r²SCAN+rVV10 with HSE06 band edges run on Ga2TeS2 (#109), S self-interstitial (S_i) finished: emission FWHM at 300 K for hole capture in charge state -2 = 0.32 eV
r²SCAN with HSE06 band edges run on Mg3Nb2O8 (Cmce), Cl on O's site, site 8f at 0 0.0 0.24 (remark: further charges may be stable) finished: emission FWHM at 300 K for hole capture in charge state 0 = 0.63 eV
r²SCAN with HSE06 band edges run on M'-type YTaO4, N on the O site (NO), Wyckoff position 4g (0.27, 0.44, 0.99) (remark: further charges may be stable) finished: emission linewidth at 300 K for electron capture by the 0 charge state = 0.69 eV
r²SCAN with HSE06 band edges run on beta-Si3N4 (P63/m), interstitial Mg (remark: further charges may be stable) finished: emission FWHM at 300 K for hole capture in charge state +1 = 0.59 eV